First-principles data

At the r2SCAN meta-GGA level, Ta2NbN3 (P63/mmc) shows a room-temperature resistivity of 24 μΩ·cm.

At the DD-r2SCANH level, tetragonal KN3 (I4/mcm) (-3% uniaxial strain along [100]) shows a calculated lowest direct band-gap energy E_dir of 7.646 eV.

According to r2SCAN meta-GGA, Zr3AuZn2 (P4/mmm) has a density of states within about 0.2 eV of the Fermi energy of 0.683 states/eV per atom, a free-carrier plasma energy averaged over all directions of 3.280 eV, a free-carrier plasma energy in the ab plane of 3.531 eV, a bare c-axis plasma frequency ω_p,c of 2.709 eV, a direction-averaged ρλ of 17.26 10⁻¹⁶ Ω m² and a basal-plane resistivity scaling figure of merit (ρ_0λ) of 15.21 10⁻¹⁶ Ω m².

According to r2SCAN meta-GGA, SrMgAg2In2 (P-3m1) has a density of states within about 0.2 eV of the Fermi energy of 0.395 states/eV per atom.

According to DFT (PBEsol), Au2Mg3 (R-3m) (in the unit cell of Au2Ag3) has a density of states within about 0.2 eV of the Fermi energy of 0.319 states/eV per atom.

According to HSE06 hybrid DFT, RbCdAs (P4/nmm) (in the unit cell of KCdAs) has a calculated lowest direct band-gap energy E_dir of 1.226 eV.

At the r2SCAN+rVV10 level, NbRhCo2Ni2 (Imm2) shows an E_form of -0.2 eV/atom.

According to PET-OMat-S (machine-learned potential), NbTiGe2 (P2/m) has a modulus of rigidity (Hill average) of 46.08 GPa, a Young's modulus (Voigt–Reuss–Hill average) of 123.5 GPa, an isotropic Poisson ratio (VRH) of 0.340, a longitudinal sound speed in the polycrystalline material of 5.177 km/s, a shear sound speed (polycrystalline) of 2.548 km/s and an elastic Debye temperature θ_D of 333.0 K.

At the HSE06 hybrid DFT level, SrZn2GaSi (I4mm) shows a V/N of 20 Å³/atom.

At the r2SCAN meta-GGA level, Sr2FeCuO6 (R-3) shows a magnetization M of 0.5 μ_B/atom.

According to DFT (PBEsol), AlB2PAs2 (Imm2) (+3.6% uniaxial strain parallel to [010]) has a V/N of 16 Å³/atom.

According to HSE06 hybrid DFT, NbRh (P4/mmm) ([100]–[001] shear strain: +2.4%) has a density of states within about 0.2 eV of the Fermi energy of 0.683 states/eV per atom, an average band velocity magnitude at E_F of 7.192 10⁵ m/s, a ΔE vs. the undeformed cell of 3.391 meV atom⁻¹ and a shear stress τ of 2.870 GPa.

At the WC level, HfScInAl (I4/mmm) shows a density of states within about 0.2 eV of the Fermi energy of 0.960 states/eV per atom.

At the PET-OMat-S (machine-learned potential) level, LiIrS2 (P3m1) (remark: without LO-TO splitting) shows a highest phonon wavenumber at q = 0 (without LO–TO splitting) of 397 cm⁻¹.

According to r2SCAN+D3(BJ)-ATM, AuAg3 (I4/mmm) (ε_biax = -3% in the (001) plane) has a calculated energy band gap of 0.0 eV.

According to r2SCAN meta-GGA, KNaBa2Br6 (R3) (ε_biax = +0.75% in the (0001) plane) has a low-frequency dielectric constant of 6.